Calculated properties

Hf2Ge [I4/mcm], Al substituting for Ge, 1 in 8
functional: SG4
near-Fermi-level density of states (DOS, window half-width ≈ 0.4 eV): 0.515 states/eV per atom

Hg₃Ca₅ [Fmmm, orthorhombic], Ga replacing Hg (9-fold site), 1 in 12
functional: AM05
near-Fermi-level density of states (DOS, window half-width ≈ 0.4 eV): 0.871 states/eV per atom

2H-TaSe2 [P63/mmc], Ru substituting for Ta, 1 in 8
functional: rVV10
near-Fermi-level density of states (DOS, window half-width ≈ 0.4 eV): 0.468 states/eV per atom
spin polarisation of the electronic states near the Fermi level: -0.85 %
total spin moment ms of the cell: 0.746 Bohr magnetons
largest atomic spin magnetic moment: 0.139 Bohr magnetons

Al₄PdIr₂La [R3̄m, rhombohedral]
functional: DFT (PBEsol)
near-Fermi-level density of states (DOS, window half-width ≈ 0.4 eV): 0.402 states/eV per atom

rock-salt TaC [Fm-3m], Al substituting for Ta, 1 in 16
functional: r2SCAN+SOC
near-Fermi-level density of states (DOS, window half-width ≈ 0.4 eV): 0.311 states/eV per atom

InTiZr₂ [P4/mmm, tetragonal], Nb replacing Zr, 1 in 16
functional: hybrid DFT (HSE06)
near-Fermi-level density of states (DOS, window half-width ≈ 0.4 eV): 0.797 states/eV per atom

MnSiGe [Fmm2, orthorhombic]
functional: HSE12s
near-Fermi-level density of states (DOS, window half-width ≈ 0.4 eV): 0.382 states/eV per atom
spin polarisation of the electronic states near the Fermi level: -3.34 %
largest atomic spin magnetic moment: 3.391 Bohr magnetons

TcCaSrBaO₆ [I4̄, tetragonal]
functional: hybrid DFT (HSE06)
near-Fermi-level density of states (DOS, window half-width ≈ 0.4 eV): 0.480 states/eV per atom